Simulation summary

## aqueous cleavage of the Si-O bond of Si(OPO(OH)2)(OSiH3)2-OSiH3 (a cluster model of SiO2) by HF, 3 further explicit waters, etchant at 1 mol/L, associative path
ωB97M-V/SMD//B3LYP-D4 results
remark: this method missed its lab check
electronic energy of the product complex relative to the isolated reactants: -74.3 kJ/mol

## B19 MoRh [Pmma], r2SCAN structure, axes b < a < c
LAK results
remark: the lattice has imaginary phonons at 295 K in one or more functionals
ballistic-limit conductance per cross-sectional area, current crossing the (111) plane: 1.27 ×10¹⁵ S/m²